Compound & Symmetry & System & Functional & Volume [Å³/atom] \\
\hline
PtRh2Sc & P4/mmm & at 10 GPa & PET-OMat-S (machine-learned potential) & 14.7 \\